crystal & symmetry & case & functional & remark & result & observed \\
\hline
K$_{2}$PtC$_{2}$(11$\bar{2}$0) & No. 164 & 5.1 Å film & HSE06@PBE & - & computed E$_{g}$ (direct) 1.762 eV & - \\
TiTaNbAl9 & Cm & - & SevenNet-0 (machine-learned potential) & - & polycrystalline shear modulus in the Voigt-Reuss-Hill approximation 26.42 GPa; Young's modulus (Voigt–Reuss–Hill average) 73.81 GPa; ω$_{max}$(Γ) of the simulation cell 330.6 1/cm; E$_{mix}$ (ref. TiNb$_{2}$Al$_{9}$ and TiTa$_{2}$Al$_{9}$, both C2/m) -0.107 meV per atom; Voigt-Reuss-Hill Poisson ratio ν$_{VRH}$ 0.397; polycrystalline longitudinal elastic wave velocity v$_{l}$ 5.625 km s⁻¹ & - \\
WO$_{3}$ & No. 113 & neutral interstitial O (O$_{\mathrm{i}}$), 32-atom cell, O-rich & LDA & - & ΔE$_{f}$ 3.32 eV & - \\
ZnSnBi$_{2}$(11$\bar{2}$0) & No. 160 & 6.9 Å film & PBEsol & - & electron work function 4.50 eV & - \\
SiC(11$\bar{2}$0) & No. 194 & 5.7 Å film & revPBE & doubtful: it includes the strain energy of another functional's geometry & specific surface energy 1.49 J m⁻² & SiC (hexagonal, P63mc): mean surface energy 3 J/m² \\
ScFeCl$_{6}$ & - & 2D sheet & PBE & doubtful & electron work function 6.47 eV & - \\
In & - & (110) surface slab, about 13 Å thick, with W for the outermost In & PBE & - & average DOS within approximately ±0.2 eV of the Fermi level 1.130 states/eV per atom & - \\
Ba2OI2 & Ibam & neutral O vacancy, 30-atom cell, from the pure elements & MACE-MPA-0 (machine-learned potential) & - & ΔE$_{f}$ 6.03 eV & - \\
rock salt NaBr & No. 225 & Te dopant on a Br site (Te$_{\mathrm{Br}}$), 1 in 16 & PBE & - & net spin magnetic moment per cell 1 μB; maximum atom-resolved spin moment 0.500 μB & - \\
Pd4ZnAl & Pmn21 & (100) surface, 4.1 Å film & PBEsol & - & average nearest-neighbor distance 2.516 angstrom; distance between the top and bottom atomic planes of the slab 2.524 angstrom; shortest interatomic contact 2.417 angstrom & - \\
Bi$_{2}$Sb$_{4}$Te$_{9}$ & No. 1 & As dopant on a Te site (As$_{\mathrm{Te}}$) (site 3 of 9), 1 in 18 & PBE+D3(BJ) & - & substitutional energy 0.78 eV & - \\
rock salt BaO(110) & No. 225 & 7.8 Å film & HSE06@PBE & - & ionization energy 3.84 eV & BaO (Fm-3m): ionisation energy 5 eV (photoemission threshold) \\